compound & symmetry & theory & D(E) averaged from about 0.2 eV below to about 0.2 eV above E_F [states/eV per atom] \\
\hline
V₂B₃ & Cmcm & SOGGA11 & 0.460 \\
AuCu₄ & I4/m & HSE06 hybrid DFT & 0.232 \\